Simulation summary

Q: What does PBEsol give for ThSi (P6_3/mmc) (-3% uniaxial strain along [0001]) (remark: doubtful)?
A: The density of states within about 0.2 eV of the Fermi level is 0.448 states/eV per atom and the energy relative to the unstrained cell is 17.34 meV/atom.

Task: estimate the PBE+D3(BJ) result for rutile SnO2 (P42/mnm) (-0.8% biaxial strain in the (001) plane).
Answer: calculated smallest direct gap 0.858 eV
As measured, unstrained SnO2 (rutile, P42/mnm) has a band gap of 3.7 eV.

Task: estimate the PBE result for tetragonal zircon BiVO4 (I4_1/amd) (+1.2% uniaxial strain along [110]).
Answer: calculated smallest direct gap 2.666 eV

Q: What does PET-OMat-S (machine-learned potential) give for Si4Ge3C (P-43m)?
A: The volume is 18.4 Å³ per atom.

Q: What does PBE give for Sr2LaTaO6 (Pmm2)?
A: The calculated smallest direct gap is 2.761 eV.

Task: estimate the PBEsol result for Ga2Al2B3As7 (I-4m2) (+2.4% uniaxial strain along [100]).
Answer: mean electron mass 0.31 electron masses

Task: estimate the r2SCAN+D3(BJ) result for Hf4ZrSe10 (P-3m1) (-2.4% biaxial strain in the (0001) plane).
Answer: energy relative to the unstrained cell 14.37 meV/atom and mean in-plane stress, positive in tension -3.889 GPa

Q: What does rev-vdW-DF2 give for TaWS4 (P2/m)?
A: The density of states within about 0.2 eV of the Fermi level is 0.519 states/eV per atom.

Q: What does SevenNet-l3i5 (machine-learned potential) give for 2H-SiC (P6_3mc)?
A: The shear modulus (Hill average) is 122.8 GPa, the Young's modulus (Hill average) is 309.7 GPa, the energy relative to the R3m structure is 1.34 meV/atom, the Poisson's ratio (Hill average) is 0.261, the Vickers hardness (empirical estimate) is 18.54 GPa and the longitudinal speed of sound in a polycrystal is 10.94 km/s.
Experiment gives SiC (alpha, P63mc) a shear modulus of 180 GPa (ceramic, 298 K, sintered, nearly fully dense, B and C sintering aids). Experiment gives SiC (phase not stated) a Young's modulus of 420 GPa (297 K, CVD), a Poisson's ratio of 0.17 (ceramic grade SiC-1) and a longitudinal speed of sound of 13.06 km/s. Experiment gives SiC (α, P63mc) a Vickers hardness of 2500 kgf/mm² (pressureless-sintered dense commercial ceramic).

Q: What does PBEsol give for CoCO3 (R-3c)?
A: The largest spin moment on one atom is 2.499 μB.

Q: What does optB88-vdW give for CuAlCl4 (P2/m) (remark: doubtful: it includes the strain energy of another functional's geometry)?
A: The energy of formation is -1.32 eV per atom.

Q: What does PET-OMAD-S (machine-learned potential) give for In5Sb4Bi (I-4m2)?
A: The energy of formation is -0.05 eV per atom.

Q: What does PBEsol give for Ga2PAs (P3m1) (+1.6% biaxial strain in the (0001) plane)?
A: The lattice constant a is 3.971 Å, the lattice constant c is 6.408 Å, the density is 4.654 g/cm³, the mean distance to the nearest neighbour is 2.397 Å, the shortest distance from Ga to its first shell of neighbours is 2.368 Å and the longest distance from Ga to its first shell of neighbours is 2.459 Å.

Q: What does LDA give for Cd2SSe (P3m1)?
A: The volume is 25.7 Å³ per atom.

Q: What does PBEsol give for FeB2 (Pnma) (+2% biaxial strain in the (010) plane)?
A: The lowest optical phonon at the zone centre (negative if imaginary) is 245.6 cm⁻¹.

Task: estimate the PBEsol result for PbGe (R3m).
Answer: density 7.365 g/cm³, mean distance to the nearest neighbour 2.650 Å, lattice constant a 4.430 Å, lattice constant c 55.69 Å and mean distance from the Pb site to its 4 nearest neighbours 2.819 Å